{"compound": "orthorhombic BaFe2PAs", "space_group": "Fmm2", "method": "PBEsol", "D(E) averaged from about 0.4 eV below to about 0.4 eV above EF [states/eV per atom]": 0.702, "highest zone-center phonon frequency of the computed cell [cm⁻¹]": 420.6}
{"compound": "trigonal CoCuSn2", "space_group": "P-3m1", "method": "PBEsol", "D(E) averaged from about 0.4 eV below to about 0.4 eV above EF [states/eV per atom]": 0.645, "highest zone-center phonon frequency of the computed cell [cm⁻¹]": 250.7}
{"compound": "rhombohedral ordered VSi0.25Ge0.75", "space_group": "R3", "method": "LDA", "D(E) averaged from about 0.4 eV below to about 0.4 eV above EF [states/eV per atom]": 0.660}
{"compound": "Ge13C", "space_group": "I-4m2", "system": "-1% biaxial strain in the (001) plane", "method": "PBEsol", "D(E) averaged from about 0.4 eV below to about 0.4 eV above EF [states/eV per atom]": 0.103, "E_strained − E_unstrained [meV/atom]": 1.761, "mean in-plane stress (negative in compression) [GPa]": -1.393}
{"compound": "Hf2PbAs3", "space_group": "P-4m2", "method": "r²SCAN", "D(E) averaged from about 0.4 eV below to about 0.4 eV above EF [states/eV per atom]": 0.395, "highest zone-center phonon frequency of the computed cell [cm⁻¹]": 221.5}
{"compound": "monoclinic Ga2Al3O8", "space_group": "C2/m", "system": "+2% biaxial strain in the (010) plane", "method": "r²SCAN", "D(E) averaged from about 0.4 eV below to about 0.4 eV above EF [states/eV per atom]": 0.411, "E_strained − E_unstrained [meV/atom]": 8.945, "mean in-plane stress (negative in compression) [GPa]": 7.077}
{"compound": "tetragonal ordered HfGeSe0.25S0.75", "space_group": "I4mm", "method": "r²SCAN", "remark": "doubtful", "D(E) averaged from about 0.4 eV below to about 0.4 eV above EF [states/eV per atom]": 0.089}
{"compound": "cubic Si4Ge3C", "space_group": "P-43m", "method": "LAK", "D(E) averaged from about 0.4 eV below to about 0.4 eV above EF [states/eV per atom]": 0.046}